Simulation summary

compound, theory, shortest C–Rh bond length between adsorbate and surface [angstrom], maximum C-C bond length within the adsorbate [angstrom]
CCHCH2CCCHCHC(ads) on Rh(211), rev-vdW-DF2, 1.96, 1.55